DFT results

r²SCAN+rVV10 run on orthorhombic Ge1 Hf1 Te3 in #62 finished: crystal density = 6.65 g/cm3, atomisation energy per atom = 4.23 eV/atom
r²SCAN+rVV10 run on orthorhombic Al1 Hf3 O1 in #63 finished: crystal density = 11.76 g/cm3, energy relative to competing phases = 45 meV/atom, atomisation energy per atom = 6.67 eV/atom, density of states at the Fermi level = 0.47 per eV per atom
r²SCAN run on orthorhombic Pt3 Si2 in #63, (131) facet finished: surface energy = 1.39 J m-2
r²SCAN run on ZB InAs, (110) facet (remark: on (110), next to As and In) finished: r²SCAN barrier height E_b for dissociative chemisorption of gaseous H2 = 1.048 eV, transition-state energy E_TS for dissociative adsorption of H2 (r²SCAN) = 1.05 eV, r2SCAN final-state (FS) energy of H2 split into neighbouring adsorbates = 0.15 eV